Calculated properties

MgBeF4 (Ia-3d) by r²SCAN → density ρ 3.17 g/cm^3, formation energy with respect to competing phases 153 meV per atom, cohesion energy 5.02 eV per atom
Sc7Ge4 (C2/m) by r²SCAN → density ρ 4.46 g/cm^3, formation energy with respect to competing phases 108 meV per atom, cohesion energy 4.76 eV per atom, density of states at the Fermi level 0.66 per eV per atom
Ca2P2O7 (C2/c, monoclinic) by r2SCAN+rVV10 → density ρ 2.97 g/cm^3, formation energy with respect to competing phases 29 meV per atom, cohesion energy 5.89 eV per atom; vs observed: Ca2P2O7 (phase not stated): density = 3.09 g/cm³ (288 to 298 K)
Au2CaRbAs2 (P63/mmc, hexagonal) by r²SCAN → density ρ 7.07 g/cm^3, formation energy with respect to competing phases 20 meV per atom, cohesion energy 3.31 eV per atom, density of states at the Fermi level 0.28 per eV per atom
Tl2Hf5TaSb3S18 (P321) by r²SCAN → density ρ 4.63 g/cm^3, cohesion energy 4.80 eV per atom
BiIn3 (I-42d, tetragonal) by r2SCAN+rVV10 → density ρ 8.09 g/cm^3, formation energy with respect to competing phases 44 meV per atom, cohesion energy 2.58 eV per atom, density of states at the Fermi level 0.49 per eV per atom
Pr12N7F2 (C2/m, monoclinic) by r²SCAN → density ρ 6.92 g/cm^3, formation energy with respect to competing phases 51 meV per atom, density of states at the Fermi level 0.35 per eV per atom
SnHf10La6Se6S20 (C2/m, monoclinic) by r²SCAN → density ρ 6.27 g/cm^3, cohesion energy 5.76 eV per atom, density of states at the Fermi level 0.292 per eV per atom
Cs3P7 (Cm) by r²SCAN → density ρ 2.87 g/cm^3, formation energy with respect to competing phases 41 meV per atom, cohesion energy 3.09 eV per atom
Mg2Cr8Pd9Pt4Cd (P4/mmm) by r2SCANh → density ρ 10.70 g/cm^3, formation energy with respect to competing phases 17 meV per atom
Ag3SbSe4 (I-42m, tetragonal) by r2SCAN+rVV10 → density ρ 5.82 g/cm^3, formation energy with respect to competing phases 52 meV per atom, cohesion energy 3.01 eV per atom
Pb26CsSe26F (R3m, rhombohedral) by HSEsol → density ρ 8.21 g/cm^3
HfBe2N2 (R-3m, rhombohedral) by r²SCAN → density ρ 7.16 g/cm^3, formation energy with respect to competing phases 386 meV per atom, cohesion energy 5.73 eV per atom, density of states at the Fermi level 0.08 per eV per atom
KSnF3 (P-1) by r2SCAN+rVV10 → density ρ 3.99 g/cm^3, formation energy with respect to competing phases -14 meV per atom, cohesion energy 4.16 eV per atom
SnCuTi (P63mc, hexagonal) by r²SCAN → density ρ 7.59 g/cm^3, formation energy with respect to competing phases 8 meV per atom, cohesion energy 4.18 eV per atom, density of states at the Fermi level 0.39 per eV per atom
Na5InC12(BH4)2 (P21/m, monoclinic) by r2SCAN+rVV10 → density ρ 2.09 g/cm^3, formation energy with respect to competing phases 34 meV per atom, cohesion energy 4.89 eV per atom, density of states at the Fermi level 0.18 per eV per atom
AgNb (Cmme, orthorhombic) by r²SCAN → density ρ 9.48 g/cm^3, cohesion energy 4.55 eV per atom, density of states at the Fermi level 0.59 per eV per atom
WTi2O7 (C2/m, monoclinic) by r2SCAN+U → density ρ 5.13 g/cm^3, formation energy with respect to competing phases 85 meV per atom
IrSnO4 (Cmmm, orthorhombic) by r²SCAN → density ρ 9.04 g/cm^3, formation energy with respect to competing phases 94 meV per atom, cohesion energy 4.94 eV per atom, density of states at the Fermi level 0.14 per eV per atom
Ti2TlOTe2 (P4/mmm, tetragonal) by r²SCAN → density ρ 6.71 g/cm^3, cohesion energy 4.54 eV per atom, density of states at the Fermi level 0.185 per eV per atom
InHg2Au2Pd9Sb2 (Amm2, orthorhombic) by r²SCAN → density ρ 12.31 g/cm^3, formation energy with respect to competing phases 35 meV per atom, cohesion energy 3.60 eV per atom, density of states at the Fermi level 0.24 per eV per atom
BiSbO4(OH)2 (P1) by r2SCAN+D4 → density ρ 6.04 g/cm^3, formation energy with respect to competing phases 188 meV per atom
AlHgPd (P4mm, tetragonal) by r²SCAN → density ρ 10.79 g/cm^3, formation energy with respect to competing phases 198 meV per atom, cohesion energy 3.14 eV per atom, density of states at the Fermi level 0.28 per eV per atom
SrSmMnO4 (I4mm) by r2SCAN+U → density ρ 6.53 g/cm^3, formation energy with respect to competing phases 35 meV per atom, density of states at the Fermi level 0.15 per eV per atom